| Crystal | Symmetry | Theory | Result |
|---|---|---|---|
| Ag3(PO4)2 | P1 | r²SCAN | elastic constant (C11) 87.3 GPa; elastic constant (C12) 32.4 GPa; elastic constant (C13) 38.7 GPa; elastic constant (C22) 65.8 GPa; elastic constant (C23) 35.7 GPa; elastic constant (C33) 73.7 GPa |
| CoZrAs | Pnma, orthorhombic | r²SCAN | quadrupole coupling size (Co) 16.8 MHz; highest NQR line (Co) 3.56 MHz; field gradient Vzz (As) 7.11 ×10²¹ V/m²; field gradient's asymmetry (As) 0.07; quadrupole coupling size (As) 53.5 MHz; highest NQR line (As) 26.8 MHz |
| MgSrRaP$_{2}$ | Cmc2$_{1}$, orthorhombic | r2SCAN+rVV10 | electron density of states mass 0.48 m_e; effective density of conduction states at 300 K 8.3e+18 per cm³; distance to the next conduction band 0.91 eV; hole mass 0.69 m_e; hole density of states mass 0.82 m_e; effective density of valence states at 300 K 1.9e+19 per cm³ |
| Sn$_{13}$Ir$_{4}$Sr$_{3}$ | Pm-3n, cubic | r²SCAN | field gradient Vzz (Sr) 5.27 ×10²¹ V/m²; field gradient's asymmetry (Sr) 0.00; quadrupole coupling size (Sr) 38.9 MHz; highest NQR line (Sr) 6.48 MHz |
| SnIr$_{2}$Y$_{2}$ | C2/c, monoclinic | r²SCAN | interband ε2 (3 eV) 14; interband ε2 (5 eV) 8.0 |
| CrXeF$_{6}$ | P2$_{1}$/c, monoclinic | r2SCAN+U+rVV10 | energy of formation -1.9 eV/atom |
| Ga$_{2}$AgLa$_{4}$ | R-3m, rhombohedral | r²SCAN | wavelength (dip in reflectance) 520 nm; reflectance (dip in reflectance) 52 % |
| Ni$_{2}$BiNa$_{2}$O$_{6}$ | C2/m, monoclinic | HSE06 | calculated band gap 0.2 eV |